Simulation summary

CsAlO2 [Cmce] was studied in DFT (PBE), where its calculated band gap equals 3.71 eV.
Ga3SbTe3 [Cm] was studied in hybrid DFT (HSE06), where its calculated band gap equals 0.72 eV.
Li2MoO4 [I-42d] was studied in DFT (PBE), where its calculated band gap equals 4.13 eV.
CsPd3PbS2 [R-3m] was studied in DFT (r2SCAN), where its calculated band gap equals 0.00 eV.
Within hybrid DFT (HSE06), NaBeN [P63/mmc] is found to have a calculated band gap of 2.28 eV.
Within DFT (r2SCAN), Lu2Co3Rh3B4 [P2/m] is found to have a calculated band gap of 0.00 eV.
Sc4N2S3 [C2/m] was studied in hybrid DFT (HSE06), where its calculated band gap equals 2.43 eV.
Within r²SCAN+rVV10, KCu4S4 [Cmmm] is found to have a calculated band gap of 0.00 eV.
Within DFT (PBE), lead lutetium tantalate (Pb2LuTaO6) [R3] is found to have a calculated band gap of 3.01 eV.
tin tungstate (SnWO4) [P2_13] was studied in r²SCANh, where its calculated band gap equals 4.68 eV. In experiments on it, the band gap is 2.7 eV (β (cubic), direct, approximate).
Within r²SCAN+rVV10, Cs2MgNiCl6 [P-3m1] is found to have a calculated band gap of 2.70 eV.
CaPtTe [F-43m] was studied in DFT (PBE), where its calculated band gap equals 0.00 eV.
KMgH3 [Pm-3m] was studied in DD-RSH-CAM, where its calculated band gap equals 4.95 eV.
Within hybrid DFT (HSE06), CdI2-type silicon disulfide is found to have a calculated band gap of 2.22 eV.
Within r²SCAN+rVV10, MnAlSb2O6 [P1] is found to have a calculated band gap of 0.71 eV.
Within DFT (r2SCAN), AgP4I [P-1] is found to have a calculated band gap of 0.60 eV.
Within DFT (r2SCAN), Er2O2(CN2) [P-3m1] (remark: 4f levels left out) is found to have a calculated band gap of 4.42 eV.
Within hybrid DFT (HSE06), Lu2SnBr8 [C2/m] is found to have a calculated band gap of 3.41 eV.
Li2YAlO4 [I-42m] was studied in hybrid DFT (HSE06), where its calculated band gap equals 6.91 eV.
RbKMgF4 [I4mm] was studied in PBE0, where its calculated band gap equals 9.29 eV.
Within GW (G0W0 from r²SCAN), Cs3Li3As2 [R-3m] (start: r²SCAN) is found to have a calculated band gap of 2.18 eV.
Within hybrid DFT (HSE06), Mn2VSe3 [P6_3/mcm] is found to have a calculated band gap of 2.73 eV.
LiTaO2F2 [I-4m2] was studied in hybrid DFT (HSE06), where its calculated band gap equals 3.96 eV.
CoPtF6 [R-3] was studied in DFT (PBE), where its calculated band gap equals 0.65 eV.